Simulation summary

silicon (100) surface (2×1) whose dimers each carry one hydrogen atom and one OH group, with all the groups on the same side of the row, surface Si atom (bonded to H and 2 Si, and to C of the adsorbate; 1.4 Å below the adsorbate-free surface's top heavy atom) beside reacted CF3COOH (inserted into a surface Si-Si bond), θ = 0.85 nm⁻² by r2SCAN+rVV10 (remark: other products may be lower) => r(Si-H) 1.49 angstrom, shortest Si-Si bond distance 2.34 angstrom, largest bond length d(Si–Si) 2.36 angstrom, Si–C bond length to the adsorbate 1.97 angstrom
acetylacetone (enol) adsorbed on hydroxylated hexagonal La2O3(0001), with 10.0 OH per nm², adsorbed as the whole molecule, 0.83 per square nanometre by r2SCAN+rVV10 (remark: not checked against measurements; one of several forms of this termination; the surface is metastable, as it has a lower form; at best metastable, as a reacted form is lower in r2SCAN+rVV10; a bond of the surface opens) => energy of adsorption, negative when adsorption is favorable -1.17 eV
amorphous phase of HfO2, reaction Hf-O + H2O → Hf-OH + H-O of one molecule with one Hf-O bond, one typical bond, r = 2.48 Å, θ(Hf–O–Hf) = 96°/138° to it, nearest neighbors of attacked Hf: 7 O, of leaving O: 3 Hf by r2SCAN+rVV10 (remark: barely checked against measurements; a learned potential made the glass; other bonds change too; probably about 0.2 eV too low, to judge by coupled cluster on molecules; the search is unsure in glasses with a metal; includes a lasting rearrangement of the glass) => reaction barrier measured from the free molecule and the empty glass 2.74 eV
conversion of H2O and Si(SiH3)3(OSiH3) to Si(OH)(SiH3)2(OSiH3) and SiH4 in an aqueous medium, non-ionized species at 1 mol·L⁻¹ in pure water, solvent not modeled explicitly by ωB97M-V/SMD//B3LYP-D4 (remark: checked against only a few measurements) => free-energy change ΔG from reactants to products at 25 °C -99.6 kJ mol⁻¹, electronic reaction energy ΔE -83.4 kJ mol⁻¹
Ta2Si [I4/mcm] by r2SCAN meta-GGA (remark: not checked against measurements) => ρ₀λ product along a (constant mean free path approximation) 18.1 ×10⁻¹⁶ Ω m², resistivity–mean free path product for transport along c, constant-λ approximation 14.3 ×10⁻¹⁶ Ω m², product of bulk resistivity and electron mean free path, averaged over current directions, with constant mean free path 16.6 ×10⁻¹⁶ Ω m²
gaseous WO(OMe)⁻, anion of: methoxooxotungsten by ωB97M-V//ωB97X-D3(BJ) (remark: a ground state's spin is unsure) => 2S+1 (ground state) 3
Si3N4 on the polar faces of GaN, Ga dangling bond (backed by three N) (charge +1; 1.1 Å into the GaN from the interface at the Ga face (0001) of GaN; nearest its centre are Ga at 0.0 Å, N at 1.9 Å and N at 1.9 Å) in a stack by PBEsol on HSE06 geometries (remark: atoms' shifts narrowly missed their lab check; one small model of the interface) => defect-induced N 1s core-level binding energy shift (initial-state approximation, mean of 2 atoms at 3.7 Å from the defect centre) 0.33 eV
clean (001)-oriented C54 TiSi2 surface, surface Si atom (bonded to 2 Si and 4 Ti, and to Hf of the adsorbate; level with the adsorbate-free surface's top heavy atom) beside intact adsorbed HfCp(NMe2)3, θ = 0.64 nm⁻² by r2SCAN ΔSCF on r2SCAN+rVV10 geometries (remark: its lab check passed, but had no case like this; the thin slab distorts; the surface is metastable, as it has a lower form; partly dissociated, with a bond stretched by over 18%) => Si 2p3/2 core-electron binding energy (CEBE) from E_F on a scale anchored to one measured line 98.86 eV, ΔE_B(Si 2p3/2) relative to the substrate line -0.11 eV, ΔBE_initial(Si 2p3/2) vs. substrate peak -0.01 eV, screening component of the substrate-referenced silicon 2p3/2 binding-energy shift -0.10 eV
CsCl-type IrAl(110) roughened by 0.75 monolayer of its own atoms on random lattice sites, mean of 2 samples, 101 Å² surface cell by PBEsol+SOC + Boltzmann transport (remark: the same calculation in r2SCAN missed its lab check on pure metals; a wider cell would probably scatter more) => fraction of drift momentum lost in surface scattering, 1 - p (0 if specular) 0.463, resistivity increase due to surface scattering times film thickness, per surface, for thick films, averaged over the direction of current flow 20.07 μΩ cm nm, surface-scattering contribution to the resistivity–thickness product per surface, thick-film limit, current along [001] 17.39 μΩ cm nm, surface-scattering contribution to the resistivity–thickness product per surface, thick-film limit, current along [1-10] 22.66 μΩ cm nm
Si vacancy on the Si termination of C49-phase ZrSi2(021), unreconstructed surface by PBEsol + transition-state theory with r2SCAN vibrations (remark: the same calculation in r2SCAN missed its lab check on pure metals' adatoms; another, rearranged cut of this plane is lower; this ideal face wouldn't be stable in equilibrium) => log₁₀(D_⊥ / cm² s⁻¹) of the defect at 300 °C, perpendicular to [100] -18.2, log10 of the surface-layer thickness–diffusivity product for mass transport (δD, cm^3 s^-1), 100 °C, across [100], at exact stoichiometry -42.1, log10 of the surface-layer thickness–diffusivity product for mass transport (δD, cm^3 s^-1), 300 °C, across [100], at exact stoichiometry -30.5, log10 of the surface-layer thickness–diffusivity product for mass transport (δD, cm^3 s^-1), 400 °C, across [100], at exact stoichiometry -27.3
aqueous-phase F⁻ attack that cleaves the Si–N bond of the SiN_x model cluster Si(NH2)3-NHSiH3, plus 3 explicit H2O, etchant conc. 1 M, proceeding associatively by r2SCAN-D4/SMD//B3LYP-D4 (remark: this method missed its lab check; the change with temperature is unreliable; ωB97M-V's Si-N barriers are far below those from measured etch rates) => lg(k/s⁻¹) per bond from Eyring theory at 80 °C and c(etchant) = 1 mol/L -0.3
gas-phase reaction B(OH)3 → B(OH)2 + OH by a collision-limit estimate on CCSD(T)//PBE0-D3(BJ) (remark: not checked against measurements) => log10 of an upper bound on the high-pressure rate constant in s⁻¹ at 200 °C -48.9, log10 of an upper bound on the high-pressure rate constant in s⁻¹ at 300 °C -37.1, log10 of an upper bound on the high-pressure rate constant in s⁻¹ at 400 °C -28.8
free-standing Hf0.5Zr0.5O2 slab (parent phase: tetragonal P42/nmc, orientation: (112), cation layers: 8), Miller indices referred to a 3.6 × 3.6 × 5.2 Å cell, alternating Hf and Zr planes, 3 HF adsorbed per 37 Å² cell on each surface by r2SCAN on r2SCAN+rVV10 geometries (remark: not checked against measurements; it may have no barrier to the lower form; sensitive to the arrangement of H; only metastable) => absolute value of the vacuum-level discontinuity across the film 0.01 eV
methyl-functionalized amorphous SiO2 (model of SiOCH) with 2.8 Si-CH3/nm² and 1.4 OH/nm², reaction [C5H15N2Si]* + Ru(tmm)(CO)3 → [C5H15N2Si]Ru(tmm)(CO)2* + CO (Ru(tmm)(CO)3 = tricarbonyl(trimethylenemethane)ruthenium) at a full inhibitor layer of tris(dimethylamino)(methyl)silane (bound by SiMe(NMe2)3 + H* → SiC5H15N2* + C2H7N; 0.7 per nm²), 1.45 nm² supercell by r2SCAN+rVV10 (remark: not checked against measurements; an unconfirmed saddle; one patch of a glass that a learned potential made; the slab may have a lower form) => transition-state energy relative to the separated reactants 1.46 eV, E_TS − E_IS, with the adsorbed state as initial state (IS) 2.02 eV
gaseous MoCp2, name: bis(cyclopentadienyl)molybdenum by ωB97M-V//ωB97X-D3(BJ) (remark: the singlet is spin-contaminated, so the true gap is probably about twice this) => triplet-to-singlet electronic energy change 0.21 eV
intermetallic BaMg2Pb2 [P4/nmm], r²SCAN geometry by r2SCAN + Boltzmann transport with a constant relaxation time (remark: this method missed its lab check on Hall coefficients for a constant mean free path; the mean Hall coefficient's sign depends on the scattering that is assumed; so anisotropic that a polycrystal's value can lie far from the mean; numerically unsure, as it hardly conducts in one direction) => ordinary Hall coefficient R_0 at 295 K in a weak field parallel to a (negative for electron-like carriers) -5.87 ×10⁻¹⁰ m³/C, initial slope dρ_H/dB of the ordinary Hall resistivity at 295 K for B ∥ c (negative if electron-like) 0.635 ×10⁻¹⁰ m³/C, ordinary R_H at 295 K (low-field limit, directional average, negative if electron-like) -3.70 ×10⁻¹⁰ m³/C
amorphous multicomponent oxide with In, Ga and Zn cations in a mole ratio of 5:1:3, Ga atom (bonded to 4 O; 3.66 Å from the defect) at interstitial H (charge +1; as a hydroxyl; nearest metals Zn at 2.3 Å, In at 2.6 Å, In at 2.7 Å, In at 2.7 Å and Zn at 3.0 Å) by r2SCAN meta-GGA (remark: not checked against measurements; a learned potential made the glass; without the cell's charged background, about 0.2 eV higher per unit of positive charge; with the core hole its sign may differ) => initial-state Ga 1s core-level binding energy shift relative to the Ga average in the defect-free film 0.48 eV, initial-state chemical shift of the Ga 1s XPS binding energy from the same atom's defect-free value 0.11 eV
reaction Al(CH3CH(CH2)CH3)3* → Al(CH3CH(CH2)CH3)2* + CH3CH(CH2)CH3* on Al-terminated Al3Ta(110) by optB88-vdW//rev-vdW-DF2 (remark: the same calculation in rev-vdW-DF2 missed its lab check) => activation energy (E_a) relative to the adsorbed reactant state 0.03 eV, transition-state energy relative to the gas-phase reactant -1.25 eV
gas-phase dissociative electron attachment e⁻ + RhCp(PF3) → Rh(PF3)⁻ + Cp by PBE0-D3(BJ)//ωB97X-D3(BJ) (remark: not checked against measurements; a ground state's spin is unsure) => minimum energy thermochemically required for the reaction at 0 K 1.56 eV
an O vacancy holding two H in amorphous In-Zn oxide (In:Zn = 1:5), mean over sites, Fermi level at the conduction band minimum, against ½O2 and ½H2 by HISS (remark: a learned potential made the glass; not checked against measurements) => formation energy in charge state +2 3.05 eV, formation energy in charge state 0 3.33 eV
loss of one H atom from adsorbed C2H5 to the Al/Rh-terminated RhAl(110) surface, leaving CH3CH* and H* by r2SCAN+rVV10//rev-vdW-DF2 (remark: not checked against measurements) => ΔE_rxn (species adsorbed separately) 0.01 eV
rearranged form of fluorinated wurtzite ZnO(10-10), with F, after replacing 2.2 O per nm² by 2 F each, reaction O(surface) + 2 HF(g) → 2 F(surface) + H2O(g), 1.34 nm² cell by r2SCAN+rVV10 (remark: not checked against measurements; a rebuilt layer, which a real surface needn't reach) => mean energy of reaction for building up this coverage from zero -1.59 eV, mean reaction energy between 1.5 nm⁻² and this coverage -1.46 eV
Ti2CN [I41/amd], Cu_C, ordered alloy by optB86b-vdW on r2SCAN geometries (remark: not checked against measurements) => Cu impurity formation energy, referenced to bulk Cu and diamond 3.94 eV
surface reaction MoO2Br2(ads) + SiCl3(ads) → MoO2Br(ads) + SiBrCl3(ads) on Si-terminated Mo3Si(110) by r2SCAN+rVV10//rev-vdW-DF2 (remark: this method puts whole depositions too far uphill; an adsorbed state has a lower form, perhaps behind a barrier) => ΔE_rxn (species adsorbed separately) 1.30 eV
CH3OH adsorbed on the Mo(321) surface by detailed balance with unit sticking on rev-vdW-DF2 (remark: this method missed its lab check on binding energies) => log10(k_d/s⁻¹) for desorption at 200 °C 5.8, log10(k_d/s⁻¹) for desorption at 300 °C 7.6, log10(k_d/s⁻¹) for desorption at 400 °C 8.8
Y5Si3C [P63/mcm], r²SCAN geometry by LAK => ballistic-limit conductance per cross-sectional area, current crossing the (0001) plane 0.369 ×10¹⁵ S/m², ballistic-limit conductance per cross-sectional area, current crossing the (10-10) plane 0.137 ×10¹⁵ S/m², ballistic-limit conductance per cross-sectional area, current crossing the (11-20) plane 0.136 ×10¹⁵ S/m², ballistic-limit conductance per cross-sectional area, current crossing the (10-11) plane 0.298 ×10¹⁵ S/m²
electron attachment to an isolated YCl2(SH) molecule with dissociation into neutral YCl2 and the SH⁻ anion by CCSD(T)//ωB97X-D3(BJ) (remark: not checked against measurements) => minimum energy thermochemically required for the reaction at 0 K 1.78 eV
the first transition state in the aqueous cleavage of the Si-O bond of Si(NHSiH3)2(OH)-OSiH3 (a cluster model of silicon oxynitride) by F⁻, 3 further explicit waters, etchant at 1 mol/L, associative path; at this point: Si-F forms by B3LYP-D4/C-PCM => Si(central)–O(leaving) bond length 1.665 angstrom, absolute value of the imaginary frequency 84 1/cm, silicon–fluorine separation along the forming bond 2.457 angstrom, attack angle relative to the bond to the leaving group 178 °
4H-carborundum, Ru_Si, energetically preferred configuration in each charge state by HSE06 hybrid DFT (remark: not checked against measurements) => change in defect formation energy at -1.5% volumetric strain under hydrostatic deformation, charge state 0 112 meV, change in defect formation energy at +1.5% volumetric strain under hydrostatic deformation, charge state 0 -107 meV, E_form(ε_biax = -2%) − E_form(ε_biax = 0), (001) plane, q = 0 260 meV, E_form(ε_biax = +2%) − E_form(ε_biax = 0), (001) plane, q = 0 -254 meV, E_form(ε = -1%) − E_form(ε = 0), uniaxial σ ∥ [100], q = 0, lowest-energy orientation 50 meV, E_form(ε = +1%) − E_form(ε = 0), uniaxial σ ∥ [100], q = 0, lowest-energy orientation -52 meV
OH/NH-covered β-Si3N4(0001), with 6.0 OH nm⁻² and 6.0 NH nm⁻², reaction Ru(acac)2(CO)2 → Ru(acac)2(CO)* + CO (Ru(acac)2(CO)2 = bis(acetylacetonato)dicarbonylruthenium), surface cell area 1.50 nm², p = 10 Pa by transition-state theory on r2SCAN+rVV10 (remark: this method missed its lab check on sticking probabilities; a lower path may exist; the saddle may be that of another motion; the slab has a lower form; with estimated vibrations) => log10 of the frequency factor for reaction of the adsorbed molecule in s⁻¹ at 250 °C 13.2, log10 of the rate constant from the adsorbed state in s⁻¹ at 250 °C -7.3
the reaction CH2ICO* → CHICO* + H* on Ru(0001) by harmonic transition-state theory on r2SCAN+rVV10//rev-vdW-DF2 (remark: the same calculation in rev-vdW-DF2 missed its lab check on barriers; only an estimate, as no saddle converged; a reactant or product has no intact minimum) => log10 of the backward rate constant in site⁻¹ s⁻¹ at 300 °C and unit coverages 5.8
free-standing TiO2 in the rutile structure (P42/mnm, (001) slab, thickness = 3 cation layers), pristine surface, fixed symmetry by one-shot HSE06 on r2SCAN+rVV10 orbitals and geometries (remark: not checked against measurements; keeps its phase only while its symmetry is held; the k-mesh can miss a band edge) => VBM depth below the mean vacuum level of the two faces 6.38 eV